First-principles data

Calculations on Rh4NiCu in P3m1 (-1.6% uniaxial strain along [0001]) with r2SCAN yield an electronic DOS in a window of about ±0.2 eV centered on the Fermi energy of 1.100 states/eV per atom, a spin polarization P close to the Fermi level of -13.93 % and a highest spin magnetic moment among all atomic sites of 1.020 μ_B.
Calculations on Pt4Ag3Sn in I4/mmm (-1.2% biaxial strain in the (110) plane) with SG4 (remark: doubtful: the k-mesh, or the interpolation on it, may be too coarse) yield an electronic DOS in a window of about ±0.2 eV centered on the Fermi energy of 0.340 states/eV per atom.
Calculations on Sr4Ag3Ga in Pmm2 (on the lattice of Sr4Zn3Ga) with r2SCAN+SOC yield an electronic DOS in a window of about ±0.2 eV centered on the Fermi energy of 0.729 states/eV per atom.
With HSE06, we obtain for Zr3Ta2AlC2 in P3m1 an electronic DOS in a window of about ±0.2 eV centered on the Fermi energy of 0.511 states/eV per atom.